## Ge3As4 (space group P63)
rSCAN results
remark: doubtful: the gap is so narrow that the bands may be crossed or inverted
computed band gap E_g: 0.06 eV